{"formula": "unsupported 6-cation-layer HfO2 (001) slab cleaved from the monoclinic P21/c phase", "case": "double-sided NH3 adsorption, 1 per side per 26 Å² cell", "xc": "r²SCAN+rVV10", "remark": "not checked against measurements", "surface stress fxx (x along the 5.09 Å cell edge, tensile > 0) [N/m]": 0.68, "surface stress f⊥ (perpendicular to the 5.09 Å cell edge, positive for tension) [N/m]": 0.26, "shear surface stress abs(f12) (axis 1 along the 5.09 Å lattice vector) [N/m]": 0.93}